First-principles data

SnSc2 (No. 62) by r2SCAN+rVV10 => work of adhesion to Mg(0001) by r2SCAN+rVV10 1.61 J/m², energy of the interface with Mg(0001) by r2SCAN+rVV10 0.36 J/m², wetting ratio with Mg(0001) by r2SCAN+rVV10 1.136